DFT results

| Formula | Symmetry | System | Method | Remark | A_iso(⁸⁹Y) [MHz] | A_dip(⁸⁹Y) (A∥ = A_iso + 2A_dip) [MHz] |
|---|---|---|---|---|---|---|
| cubic Y2O3 | Ia-3 | Al on Y's site, charge +2, spin 1, on the Y site with 6 O at a mean 2.28 Å, about C2 symmetry, nucleus: Y with 6 O at 2.22 to 2.48 Å, 2.34 Å from the atom with the most spin, mean of 2 alike | HSE06 | the isotropic part lacks core polarization | 2.71 | 0.11 |
| wurtzite AlN | - | yttrium-vacancy pair (Y_Al–V_N), charge +2, spin 1/2, about Cs symmetry, nucleus: Y with 4 N at 2.14 to 2.83 Å, part of the defect, 3.16 Å from the atom with the most spin | HSE06 | the isotropic part lacks core polarization | -94.5 | -12.4 |